DFT results

At the MACE-MPA-0 (machine-learned potential) level, Hf2Nb2N3 in Imm2 shows a lowest zone-center optical phonon frequency (negative if imaginary) of 109.1 cm⁻¹. At the DFT-r2SCAN level, In4Al2AsBi5 in P3m1 shows a lowest zone-center optical phonon frequency (negative if imaginary) of 19.24 cm⁻¹. According to DFT-PBEsol, LuHfSbO6 in P312 (on the lattice of LaHfSbO6) has a lowest zone-center optical phonon frequency (negative if imaginary) of 74.11 cm⁻¹, a mean high-frequency relative permittivity of 4.281, an orientationally averaged refractive index in the long-wavelength limit of 2.069 and an extraordinary minus ordinary refractive index of -0.171. According to DFT-HSE06, Ag6TeS6 in R-3m has a lowest zone-center optical phonon frequency (negative if imaginary) of 26.48 cm⁻¹. According to DFT-r2SCAN, HfTa2WO10 in P4mm has a lowest zone-center optical phonon frequency (negative if imaginary) of -25.13 cm⁻¹. According to PET-OMat-S+D3(BJ) (machine-learned potential), SnHfSSe3 in P3m1 has a lowest zone-center optical phonon frequency (negative if imaginary) of 26.56 cm⁻¹. At the MACE-MPA-0 (machine-learned potential) level, Ag4O3 in I41/amd (on the lattice of Cu4O3) shows a lowest zone-center optical phonon frequency (negative if imaginary) of -91.33 cm⁻¹. At the DFT-PBEsol level, ordered Mg2NBr0.5I0.5 in R-3m shows a lowest zone-center optical phonon frequency (negative if imaginary) of 45.22 cm⁻¹.